ZrTa₂AlC₂ [P6₃/mmc, hexagonal], neutral Zr monovacancy, 48-atom cell, from the pure elements
functional: DFT (r2SCAN)
formation energy: 5.68 eV

famatinite Cu3SbS4 [I-42m], Cr substituting for Sb, 1 in 4
functional: DFT (r2SCAN)
lattice constant a: 5.322 Å
lattice constant c: 10.68 Å
mean distance from the doped site to its 4 nearest neighbours: 2.239 Å
change in volume per atom: -2.427 %

Zn4InPbSi2As8 [Amm2]
functional: revTPSS
density of states within about 0.4 eV of the Fermi level: 0.306 states/eV per atom

zirconium vanadate [Pa3̄, cubic], substitutional Y impurity at the Zr site, 1 in 4
functional: DFT (r2SCAN)
substitution energy: 2.55 eV

Mg2V3O8 [C2/m], (100) surface, 4.9 Å film
functional: PET-OMat-S (machine-learned potential)
surface energy: 0.83 J/m2

MnZn₂O₃ [Cc, monoclinic], substitutional F impurity at the O site (site 1 of 3), 1 in 18
functional: hybrid DFT (HSE06)
calculated widest gap near the Fermi level: 1.428 eV
calculated gap between filled and empty levels: 0.000 eV

ordered In₀.₅Al₀.₅N [Pmn2₁, orthorhombic], neutral interstitial N, 32-atom cell
functional: DSH
calculated widest gap near the Fermi level: 1.851 eV
calculated gap between filled and empty levels: 1.851 eV
net spin moment of the cell: 1 μB
largest spin moment on one atom: 0.469 μB
measured: In0.5Al0.5N (alloy, wurtzite, P63mc): optical gap 2.56 eV (film, sputtered on sapphire, degenerate n-type 10^20-10^21 cm-3, Burstein-Moss shifted)

Po₂SO₃ [Pn3̄m, cubic]
functional: DFT-LDA
volume: 16.5 Å³/atom

LaPd₄AlIn [I4̄m2, tetragonal]
functional: hybrid DFT (HSE06)
density of states within about 0.4 eV of the Fermi level: 0.345 states/eV per atom

Pd3Te2 [R32], (0001) surface, 10.6 Å film
functional: hybrid DFT (HSE06)
density of states within about 0.2 eV of the Fermi level: 0.539 states/eV per atom

CsCl2 [I4/mmm], neutral H interstitial, 30-atom cell
functional: DFT (r2SCAN)
net spin moment of the cell: 1 μB

CaIn₂Te₃S [C2, monoclinic]
functional: DFT (PBEsol)
remark: doubtful: the cell and its end members may not have kept one structure
energy of mixing from CaIn2Te4 and CaIn2S4 in the I422 structure: 31.72 meV/atom

Y₃Ag₈, (001)-oriented slab, about 11 Å thick ({210} on the underlying cubic axes), with Cu for the outermost Ag
functional: hybrid DFT (HSE06)
calculated band gap: 0.00 eV

CsAcS₂(112̄0) [R3̄m, rhombohedral], 8.9 Å film
functional: HSEsol
calculated smallest direct gap: 3.202 eV

LaHg₂(112̄0) [P6/mmm, hexagonal], 10.0 Å film
functional: PET-OMAD-S (machine-learned potential)
surface energy: 0.83 J/m2

TaAgPt₃ [Cm, monoclinic]
functional: EAM (force field)
elastic Debye temperature: 163.9 K

La2FeSnO6 [R-3], Y substituting for La, 1 in 6
functional: WC
remark: not the ground state
net spin moment of the cell: 12 μB
largest spin moment on one atom: 3.587 μB

chromium mononitride [I4/mmm, tetragonal], substitutional Ni impurity at the Cr site, 1 in 16
functional: hybrid DFT (HSE06)
density of states within about 0.4 eV of the Fermi level: 0.125 states/eV per atom
spin polarisation near the Fermi level: -10.79 %
net spin moment of the cell: 1.87 μB
largest spin moment on one atom: 2.574 μB

Ti₃TaRu₃Co [P4mm, tetragonal], neutral Co-on-Ru antisite defect (next to 1 Co, 5 Ru and 8 Ti), 32-atom cell, from the pure elements
functional: DFT (PBEsol)
formation energy: 0.82 eV

Y₂ZrN₃ [I4/mmm, tetragonal]
functional: DFT (r2SCAN)
lattice constant a: 3.384 Å
lattice constant c: 14.30 Å

2H-elemental silver, substitutional Ta dopant, 1 in 36
functional: hybrid DFT (HSE06)
remark: doubtful: it includes the strain energy of another functional's geometry
substitution energy: 2.59 eV

Ag₂Ga₂SSe₃(100) [C2, monoclinic], 10.9 Å film
functional: r²SCAN+D3(BJ)
electron affinity: 4.59 eV

Y₂Pd₂In [P4/mbm, tetragonal], substitutional Li impurity at the Pd site, 1 in 12
functional: r²SCAN+rVV10
substitution energy: 1.70 eV

PtNi₃Si₂ [P4mm, tetragonal], substitutional Al impurity at the Si site (next to 5 Ni and 4 Pt), 1 in 8
functional: OFR2
remark: doubtful: it includes the strain energy of another functional's geometry
substitution energy: -0.12 eV

CuAgB2S4 [I-4]
functional: DFT (r2SCAN)
transverse speed of sound in a polycrystal: 3.181 km/s
elastic Debye temperature: 428.9 K

Y₄CoAg(100) [C2/c, monoclinic], 8.1 Å film
functional: DFT (PBEsol)
remark: doubtful: the cells may differ in a second way, such as a distortion that only some of them made, so their differences needn't come from the stated change
work function: 3.20 eV

MgLaCu₂(101̄0) [P6₃/mmc, hexagonal], 11.9 Å film
functional: HSE03
calculated band gap: 0.00 eV

ScHfZn2 [Fm-3m], (110) surface, 6.9 Å film
functional: DFT (PBEsol)
density of states within about 0.2 eV of the Fermi level: 0.985 states/eV per atom

Ba₆Mo₃WO₁₈ [R3, rhombohedral]
functional: DFT (PBEsol)
formation energy: -2.67 eV/atom

ZrRhAs [F4̄3m, cubic]
functional: PBEsol+DMFT
largest lasting moment of a d shell in the paramagnet: 0.023 μB
largest instantaneous moment of a d shell: 1.192 μB

BaSe2S [P-421m]
functional: DFT (PBEsol)
volume: 26.4 Å³/atom

PtNi₂Al₃ [P4/mmm, tetragonal], substitutional Ga impurity at the Al site (14-fold site), 1 in 12
functional: hybrid DFT (HSE06)
remark: doubtful: it includes the strain energy of another functional's geometry
substitution energy: 0.54 eV